First-principles data

Q: What does TPSS give for selenium substituting for nitrogen (Se_N) in TiZrCN (R3m, no. 160) (sublattice concentration 1/7)?
A: The density of states N(E) averaged over approximately EF ± 0.4 eV is 0.319 states/eV per atom.

Q: What does DFT-r2SCAN give for a (11-20)-oriented surface of InGa3P3As (R3m, no. 160) (film thickness 9.9 Å)?
A: The theoretical electronic band gap is 1.18 eV.

Q: What does TPSS give for Ni3In (P63/mmc)?
A: The density of states N(E) averaged over approximately EF ± 0.4 eV is 1.051 states/eV per atom, the electron spin polarization in an energy window around EF is -25.81 % and the maximum atom-resolved spin moment is 0.213 μ_B.

Q: What does DFT-r2SCAN give for intermetallic MgRh2 (Fd-3m, no. 227)?
A: The density of states N(E) averaged over approximately EF ± 0.4 eV is 0.935 states/eV per atom.